DFT results

Q: What does PBE give for the (010) surface of InGaN2 (Pmc21) (17.7 Å film)?
A: The surface energy per unit area is 1.37 J/m².